According to HSE06, with the vacuum from r2SCAN+rVV10, the (010) surface plane of TlSbO2 in C2/c, #15 has an ionisation energy by HSE06 of 4.83 eV and an electron affinity by HSE06 at the most stable face of 3.04 eV. According to HSE06, with the vacuum from r2SCAN+rVV10, the (100) surface plane of GeO (germanous oxide) in P21/c, #14 has an ionisation energy by HSE06 of 5.54 eV and an electron affinity by HSE06 of 3.01 eV.